Computed values

Task: estimate the MS2 result for a (11-20)-cut slab of TiO (about 8 Å thick, with Sn for the outermost Ti).
Answer: theoretical band gap 0.00 eV

Task: estimate the MACE-MPA-0+D3(BJ) (machine-learned potential) result for Bi5SbSeTe8 in Cm.
Answer: volume 32.9 Å³ per atom

Task: estimate the r2SCAN+D3(BJ) result for a freestanding sheet of WNbTe4.
Answer: work function 5.08 eV

Q: What does PBEsol give for the (100) surface of CaPd2Si2 in I4/mmm (6.2 Å film)?
A: The work function is 3.99 eV.